First-principles data

## PtPd9Sn2 (space group P4/mmm, no. 123), Cd_Sn center, 1/4 substitution
r2SCAN+SOC results
density of states within about 0.4 eV of the Fermi level: 0.854 states/eV per atom

## Ir2RhGa4 (space group I4/mmm, no. 139)
hybrid DFT (HSE06) results
density of states within about 0.4 eV of the Fermi level: 0.318 states/eV per atom

## Ag3Cu2Al5 (space group Cm, no. 8)
HISS results
density of states within about 0.4 eV of the Fermi level: 0.199 states/eV per atom

## NbRhNi4 (space group F-43m, no. 216), neutral Vac_Nb center, supercell of 24 atoms
DFT (PBEsol) results
density of states within about 0.4 eV of the Fermi level: 1.548 states/eV per atom
largest spin moment on one atom: 0.006 μB
spin polarisation near the Fermi level: -6.56 %

## ZrAu2Ga (space group Fm-3m, no. 225), Cd_Au center, 1/16 substitution
optB88-vdW results
density of states within about 0.4 eV of the Fermi level: 0.415 states/eV per atom

## Pd3Bi2MnO8 (space group P-1, no. 2), Cd_Bi center, 1/4 substitution
r2SCAN+rVV10 results
density of states within about 0.4 eV of the Fermi level: 0.081 states/eV per atom
spin polarisation near the Fermi level: 1.28 %
net spin moment of the cell: 5.864 μB
largest spin moment on one atom: 2.660 μB

## TiIr4Zn2Ga (space group P4/mmm, no. 123)
r2SCAN+SOC results
density of states within about 0.4 eV of the Fermi level: 0.200 states/eV per atom

## TaNb5Co7 (space group R3m, no. 160)
r2SCAN+rVV10 results
remark: doubtful: the cells may be in different spin or electronic states, so their differences needn't come from the stated change
density of states within about 0.4 eV of the Fermi level: 1.179 states/eV per atom

## Ta2RuCoSi2 (space group R-3m, no. 166), neutral Vac_Si center, supercell of 24 atoms
r2SCAN+SOC results
density of states within about 0.4 eV of the Fermi level: 0.585 states/eV per atom

## PdAuNiSn2 (space group P3m1, no. 156), Sb_Sn center (next to 3 Ni and 3 Pd), 1/12 substitution
rMS-RPBEl results
density of states within about 0.4 eV of the Fermi level: 0.381 states/eV per atom

## Sc5O2 (space group P-1, no. 2), neutral Vac_Sc center (site 3 of 3), supercell of 28 atoms
DFT (PBEsol) results
density of states within about 0.4 eV of the Fermi level: 1.062 states/eV per atom

## Sr2Pt4Ga3As (space group C222, no. 21), neutral Pt_i center, supercell of 30 atoms
DFT (r2SCAN) results
density of states within about 0.4 eV of the Fermi level: 0.369 states/eV per atom

## anti-CdI2-type Ta2C
rVV10 results
density of states within about 0.4 eV of the Fermi level: 0.284 states/eV per atom

## WRh3 (space group P63/mmc)
TASK results
density of states within about 0.4 eV of the Fermi level: 0.665 states/eV per atom

## YMnGe (space group Pnma, no. 62)
DFT (PBEsol) results
density of states within about 0.4 eV of the Fermi level: 0.794 states/eV per atom
largest spin moment on one atom: 3.075 μB

## Ba2SrRuO6 (space group I4/m, no. 87), N_O center (6-fold site), 1/24 substitution
DFT (PBEsol) results
remark: not the ground state
density of states within about 0.4 eV of the Fermi level: 0.367 states/eV per atom
spin polarisation near the Fermi level: 60.11 %
net spin moment of the cell: 6.838 μB
largest spin moment on one atom: 1.065 μB